First-principles data

Formula & Symmetry & Case & Theory & Strain normal to the (001) plane [%] \\
\hline
RuPd3Ge2Si2 & P4mm & -0.75% biaxial strain in the (001) plane & GGA-PBEsol & 0.697 \\
Ti2CuAl2 & I4mm & +2% biaxial strain in the (001) plane & r2SCAN meta-GGA & -1.995 \\
RuIrNi3Al5 & P4mm & +3% biaxial strain in the (001) plane & r2SCAN meta-GGA & -3.026 \\
MoRh6Sn & P4/mmm & +1% biaxial strain in the (001) plane & r2SCAN meta-GGA & -0.984 \\
RuCuAl$_4$ & P4/mmm & +0.75% (001) biaxial strain & r2SCAN meta-GGA & -0.745 \\
Ni3Al5 & C2/m & +3% biaxial strain in the (001) plane & r2SCAN meta-GGA & -2.127 \\
Ag$_2$CoSnS$_4$ & I$\bar{4}$ & -1% (001) biaxial strain & r2SCAN meta-GGA & 1.503 \\
SrZrSb & I4/mmm & +3.6% (001) biaxial strain & r2SCAN meta-GGA & -3.027 \\